Computed values

compound, symmetry, functional, result, experiment
Co2AlSiGe, "Cm, monoclinic", r2SCAN meta-GGA, density 6.483 g/cm³; mean distance to the nearest neighbour 2.323 Å; mean distance from Si to its 11 nearest neighbours 2.572 Å; mean distance from Ge to its 11 nearest neighbours 2.598 Å, -
CaV2O5, Cmcm, HSE06 hybrid DFT, density 3.198 g/cm³; mean distance to the nearest neighbour 1.812 Å; lattice constant a 3.739 Å; lattice constant b 11.09 Å; lattice constant c 11.12 Å; mean distance from Ca to its 6 nearest neighbours 2.341 Å, -
CoCuCrS4, "P222, orthorhombic", rVV10, density 3.569 g/cm³; mean distance to the nearest neighbour 2.189 Å; lattice constant a 5.115 Å; lattice constant b 5.230 Å; lattice constant c 5.265 Å; mean distance from Cu to its 4 nearest neighbours 2.304 Å, -
PdPtIn2, P4/mmm, r2SCAN meta-GGA, density 12.56 g/cm³; mean distance to the nearest neighbour 2.836 Å; mean distance from Pd to its 8 nearest neighbours 2.836 Å; mean distance from Pt to its 8 nearest neighbours 2.836 Å, -
chalcopyrite ZnSnAs2, -, DFT (PBEsol), density 5.543 g/cm³; mean distance to the nearest neighbour 2.493 Å; lattice constant a 5.839 Å; lattice constant c 11.74 Å; mean distance from Zn to its 4 nearest neighbours 2.450 Å, "density 5.53 g/cm³ (298 K, pycnometry), a = 5.851, c = 11.704 Å (chalcopyrite, 298 K)"
UNi4Pt, "R3m, rhombohedral", DFT (PBEsol), density 13.73 g/cm³; mean distance to the nearest neighbour 2.534 Å; lattice constant a 4.794 Å; lattice constant c 12.17 Å; mean distance from Pt to its 6 nearest neighbours 2.456 Å; mean distance from Ni to its 6 nearest neighbours 2.510 Å, -
Ti4Au4Al3Tl, P-43m, HSE06 hybrid DFT, density 9.150 g/cm³; mean distance to the nearest neighbour 2.619 Å; lattice constant a 6.123 Å; mean distance from Al to its 4 nearest neighbours 2.620 Å; mean distance from Tl to its 4 nearest neighbours 2.750 Å, -
Sr3Zn3SiGe2, "R32, rhombohedral", r2SCAN meta-GGA, density 4.778 g/cm³; mean distance to the nearest neighbour 2.755 Å; lattice constant a 7.392 Å; lattice constant c 13.94 Å; mean distance from Si to its 3 nearest neighbours 2.429 Å; mean distance from Ge to its 3 nearest neighbours 2.481 Å, -
Pu2ZnPd3, R-3m, DFT (PBEsol), density 13.49 g/cm³; mean distance to the nearest neighbour 2.727 Å; lattice constant a 5.499 Å; lattice constant c 12.31 Å; mean distance from Zn to its 6 nearest neighbours 2.594 Å; mean distance from Pd to its 6 nearest neighbours 2.698 Å, -
Mg2NiS2O2, Cmmm, r2SCAN meta-GGA, density 3.662 g/cm³; mean distance to the nearest neighbour 2.030 Å; lattice constant a 7.139 Å; lattice constant b 8.029 Å; lattice constant c 3.219 Å; mean distance from O to its 4 nearest neighbours 1.989 Å, -
SrCaPd2P2, "Pmm2, orthorhombic", r2SCAN meta-GGA, density 5.308 g/cm³; mean distance to the nearest neighbour 2.628 Å; lattice constant a 4.106 Å; lattice constant b 4.310 Å; lattice constant c 7.115 Å; mean distance from Ca to its 10 nearest neighbours 3.189 Å, -
Be3Zn3SiGe5As12, "C2, monoclinic", r2SCAN meta-GGA, density 4.983 g/cm³; mean distance to the nearest neighbour 2.348 Å; lattice constant a 7.816 Å; lattice constant b 11.00 Å; lattice constant c 12.37 Å; β of the conventional cell 108.4 °, -
Mg2Ge2SbAs2P, C2, HSE06 hybrid DFT, density 4.061 g/cm³; mean distance to the nearest neighbour 2.448 Å; lattice constant a 12.58 Å; lattice constant b 6.010 Å; lattice constant c 6.038 Å; β of the conventional cell 117.2 °, -
Nb2VGa3F18, "P-1, triclinic", DFT (PBEsol), density 3.261 g/cm³; mean distance to the nearest neighbour 1.935 Å; lattice constant a 6.241 Å; lattice constant b 7.972 Å; lattice constant c 9.102 Å; mean distance from Nb to its 6 nearest neighbours 1.908 Å, -
TlAgSnFCl5, Imm2, DFT (PBEsol), density 4.071 g/cm³; mean distance to the nearest neighbour 2.428 Å; lattice constant a 7.010 Å; lattice constant b 7.310 Å; lattice constant c 9.984 Å; mean distance from Tl to its 12 nearest neighbours 3.508 Å, -
CuCd2AlSe4, "I-4, tetragonal", r2SCAN meta-GGA, density 5.243 g/cm³; mean distance to the nearest neighbour 2.471 Å; lattice constant a 5.885 Å; lattice constant c 11.55 Å; mean distance from Cd to its 4 nearest neighbours 2.662 Å, -
BaZrO3, "R-3, rhombohedral", r2SCAN meta-GGA, density 5.603 g/cm³; mean distance to the nearest neighbour 2.180 Å; lattice constant a 5.771 Å; lattice constant c 17.05 Å; mean distance from Ba to its 3 nearest neighbours 2.603 Å, "BaZrO3 (cubic perovskite, Pm-3m): density 6.23 g/cm³ (theoretical density)"
Pt3Ti2NiAl9, "R3, rhombohedral", r2SCAN meta-GGA, density 6.608 g/cm³; mean distance to the nearest neighbour 2.532 Å; lattice constant a 7.403 Å; lattice constant c 15.61 Å; mean distance from Ni to its 11 nearest neighbours 2.670 Å; mean distance from Ti to its 11 nearest neighbours 2.738 Å, -
MoGe, "P213, cubic", r2SCAN meta-GGA, density 9.104 g/cm³; mean distance to the nearest neighbour 2.489 Å; lattice constant a 4.973 Å; mean distance from Mo to its 13 nearest neighbours 2.845 Å, -
Hf3ZrIr4Ni4, "Cm, monoclinic", r2SCAN meta-GGA, density 14.41 g/cm³; mean distance to the nearest neighbour 2.593 Å; lattice constant a 8.364 Å; lattice constant b 9.997 Å; lattice constant c 4.955 Å; β of the conventional cell 115.0 °, -
Hf3ZrMo4Si4, Pm, r2SCAN meta-GGA, density 9.388 g/cm³; mean distance to the nearest neighbour 2.583 Å; lattice constant a 6.947 Å; lattice constant b 3.493 Å; lattice constant c 8.184 Å; β of the conventional cell 90.01 °, -
HfZrNi2Au, "Cmmm, orthorhombic", r2SCAN meta-GGA, density 12.13 g/cm³; mean distance to the nearest neighbour 2.567 Å; lattice constant a 9.840 Å; lattice constant b 9.858 Å; lattice constant c 3.297 Å; mean distance from Hf to its 6 nearest neighbours 2.634 Å, -
FeAg6Cu2, "Fmmm, orthorhombic", DFT (PBEsol), density 10.19 g/cm³; mean distance to the nearest neighbour 2.678 Å; lattice constant a 3.950 Å; lattice constant b 11.47 Å; lattice constant c 11.94 Å; mean distance from Ag to its 12 nearest neighbours 2.795 Å, -
CdS, "P42/mnm, tetragonal", DFT (PBEsol), density 4.595 g/cm³; mean distance to the nearest neighbour 2.498 Å; lattice constant a 7.091 Å; lattice constant c 4.154 Å; mean distance from S to its 4 nearest neighbours 2.531 Å, "CdS (wurtzite, P63mc): density 4.8261 g/cm³ (298 K, X-ray density)"
Cd8Te3Se4S, P3m1, r2SCAN meta-GGA, density 5.508 g/cm³; mean distance to the nearest neighbour 2.657 Å; lattice constant a 8.859 Å; lattice constant c 7.231 Å; mean distance from S to its 4 nearest neighbours 2.569 Å; mean distance from Te to its 4 nearest neighbours 2.809 Å, -
Cs8S2TeSe, "C2/m, monoclinic", r2SCAN meta-GGA, density 3.684 g/cm³; mean distance to the nearest neighbour 3.578 Å; lattice constant a 19.81 Å; lattice constant b 5.957 Å; lattice constant c 10.34 Å; β of the conventional cell 99.84 °, -
Ba2Pt2Al3, "C2/m, monoclinic", r2SCAN meta-GGA, density 7.351 g/cm³; mean distance to the nearest neighbour 2.783 Å; lattice constant a 12.29 Å; lattice constant b 4.212 Å; lattice constant c 7.814 Å; β of the conventional cell 123.6 °, -
LaYZn4Ga4, "Cmmm, orthorhombic", r2SCAN meta-GGA, density 6.815 g/cm³; mean distance to the nearest neighbour 2.622 Å; lattice constant a 5.921 Å; lattice constant b 10.66 Å; lattice constant c 5.930 Å; mean distance from Y to its 16 nearest neighbours 3.291 Å, -
Ta4TiPt3, "Cmmm, orthorhombic", r2SCAN meta-GGA, density 17.01 g/cm³; mean distance to the nearest neighbour 2.786 Å; lattice constant a 7.660 Å; lattice constant b 8.419 Å; lattice constant c 4.108 Å; mean distance from Ta to its 12 nearest neighbours 2.868 Å, -
HfZr2TiSi4O16, "P-4m2, tetragonal", HSE06 hybrid DFT, density 5.104 g/cm³; mean distance to the nearest neighbour 1.699 Å; lattice constant a 6.528 Å; lattice constant c 5.932 Å; mean distance from Ti to its 8 nearest neighbours 2.131 Å; mean distance from Hf to its 8 nearest neighbours 2.168 Å, -
PtNiCuRu, "Imm2, orthorhombic", DFT (PBEsol), density 13.73 g/cm³; mean distance to the nearest neighbour 2.529 Å; lattice constant a 3.691 Å; lattice constant b 3.808 Å; lattice constant c 14.41 Å; mean distance from Cu to its 12 nearest neighbours 2.607 Å, -
Sc2LiAlGa, "Pmc21, orthorhombic", r2SCAN meta-GGA, density 3.261 g/cm³; mean distance to the nearest neighbour 2.720 Å; lattice constant a 4.184 Å; lattice constant b 6.870 Å; lattice constant c 6.858 Å; mean distance from Ga to its 9 nearest neighbours 2.810 Å, -